Ti4MnRu3 (P4/mmm), no spin by r2SCAN -> G 103 GPa, modulus of elasticity in tension 268 GPa
Ag3PSe4 (Pmn21) by DD-r2SCANH with spin-orbit coupling -> DD-r2SCANH minimum direct gap minus fundamental gap 0.13 eV
Bi8Se3 (R-3m) by r2SCAN+rVV10 -> magnetic moment per atom 0.00 μ_B/atom
ZnAl2Se2S2 (C2) by G0W0 with the Wannier-Mott model (from r2SCAN) (remark: with the binding by the Wannier-Mott model) -> calculated optical band gap (G0W0-BSE) 4.12 eV, G0W0-BSE energy of the first direct exciton 4.21 eV
A15 OsMo3 (Pm-3n) by r2SCAN -> energy released in the reaction with solid sulfur 1.48 eV per S atom, weight gain in the first step of sulfur uptake 35.8 %
CaLi2SiSe4 (I-42m) by HSE06 -> calculated band-gap energy 2.72 eV
CdBaPF (P4/nmm), light: 620, lifetime: 1, gap: HSE06, bands: semilocal by a photovoltaic cell's simulation (drift-diffusion, with HSE06's gap and AMSET on r2SCAN's bands) -> power conversion efficiency under 620 nm laser illumination 3.6 %, Voc under 620 nm laser irradiation 1.19 V, short-circuit current per unit incident power under 620 nm laser illumination 72 mA/W, fill factor under 620 nm laser illumination 43 %
thiospinel Ti2CuS4 (Fd-3m) by r2SCAN -> maximum local magnetic moment 0.31 μ_B, saturation magnetization 0.07 T, magnitude of the spin polarization at the Fermi level 55 %, min(E_non-FM) − EFM 7 meV per magnetic atom
NbV2O6 (P1) by r2SCAN+DMFT at 600 K, paramagnetic -> maximum instantaneous local moment along a single axis (DMFT) 2.15 μ_B, largest long-lived local moment along one axis in paramagnetic DMFT 1.90 μ_B
AlNiCa2O5 (Ima2) by r2SCAN -> bulk modulus 147 GPa
half-Heusler BiNiSc (F-43m) by r2SCAN -> relative total energy ΔE of the ZrBeSi-type polymorph 310 meV per atom
Ti3AsN (Cmcm) by r2SCAN -> mean atomic volume 13.2 Å^3/atom